- Pt2Pd2CoNi3 (space group C2/m): r2SCAN avg. distance from Ni to its 12 NNs 2.651 angstrom, avg. distance from Co to its 12 NNs 2.651 angstrom
- Fe6Co2NiPd3 (space group C2/m): PBEsol avg. distance from Ni to its 12 NNs 2.574 angstrom, avg. distance from Co to its 12 NNs 2.576 angstrom
- Au2NiAg3In2 (space group C222): PBEsol avg. distance from Ni to its 12 NNs 2.866 angstrom
- TiNiPt3 (space group Cm): r2SCAN avg. distance from Ni to its 12 NNs 2.716 angstrom, avg. distance from Pt to its 12 NNs 2.733 angstrom
- Au2Ni3AgIn2 (space group C222): PBEsol avg. distance from Ni to its 12 NNs 2.771 angstrom
- V2NiPt2Pd (space group Pmm2): r2SCAN avg. distance from Ni to its 12 NNs 2.629 angstrom